Ag2Ta2O3F6 (#19) / DFT (r2SCAN) / volume 14.2 Å³/atom
HfRhP (Pnma) / DFT (r2SCAN) / states at Fermi level with spin-orbit coupling 0.07 per eV per atom / cohesive energy with spin-orbit coupling 6.20 eV/atom
La2CuTe (#63) / r2SCAN+rVV10 / volume 29.2 Å³/atom
C6H4Br2ClN (P21/c) / r2SCAN+rVV10 shifted to the HSE06 gap / refractive index at long wavelengths 1.88 / electronic permittivity 3.54 / refractive index at 589 nm 1.94 / birefringence at long wavelengths 0.356 / birefringence at 589 nm 0.402 / Abbe number 21
ZrPdZn11 (#12) / DFT (r2SCAN) / permittivity at 633 nm (ε1) -3.0 / permittivity at 633 nm (ε2) 20
BaYPt2Ga2 (#164) / DFT (r2SCAN) / mean Bader basin volume (Ba) 28.0 Å³ / mean Bader basin volume (Y) 14.3 Å³ / mean Bader basin volume (Pt) 29.6 Å³ / mean Bader basin volume (Ga) 19.0 Å³
Sr16Ti12O39 (#1) / hybrid DFT (HSE06) / sizes of the largest moments within atomic spheres (Ti) 0.53 μB
corundum-type rhodium sesquioxide / r2SCAN shifted to the HSE06 gap / refractive index at long wavelengths 3.20 / electronic permittivity 10.2 / refractive index at 589 nm 3.61 / birefringence at long wavelengths 0.103 / birefringence at 589 nm 0.166 / onset of direct absorption at 1 per μm 2.71 eV